| Crystal | Symmetry | Case | Theory | Remark | Result |
|---|---|---|---|---|---|
| AlScN2 | #156 | - | r2SCAN+rVV10 | - | hole mass (harmonic mean over directions) 0.469 m_e |
| Cs2HfF6 | #225 | at 5 GPa | PBEsol | - | hole mass (harmonic mean over directions) 3.270 m_e |
| Y2ScInN4 | #160 | -1.5% biaxial strain in the (0001) plane | PBE | - | hole mass (harmonic mean over directions) 0.435 m_e; energy relative to the unstrained cell 7.580 meV/atom; mean in-plane stress, positive in tension -5.978 GPa |
| Sr2AlNbO6 | #123 | - | TPSS | doubtful | hole mass (harmonic mean over directions) 1.223 m_e |
| In2Ga3AlSb6 | #8 | - | mBJ | - | hole mass (harmonic mean over directions) 0.137 m_e |
| WMoTe4 | #187 | - | LDA | doubtful | hole mass (harmonic mean over directions) 0.551 m_e |
| GeSnCl4 | C2/m | - | WC | doubtful | hole mass (harmonic mean over directions) 1.534 m_e |
| InScZnO4 | #160 | - | PBE | - | hole mass (harmonic mean over directions) 1.904 m_e |